Computed values

Calculations on the (001) facet of AgGaTe2 (silver gallium telluride) (space group No. 115) (top layer a half-occupied layer of Ag, then Te) with r2SCAN+rVV10 yield a tensile surface stress averaged over directions of -0.1 N/m. Calculations on As on P's site in RuP3 (space group P-1) (site 2i at 0.33 0.08 0.32, in the growth that favours it most) with r2SCAN with HSE06 band edges yield a formation energy with Fermi level at valence band top (charge 0) of 0.05 eV and a formation energy with Fermi level at valence band top (charge -2) of 4.02 eV.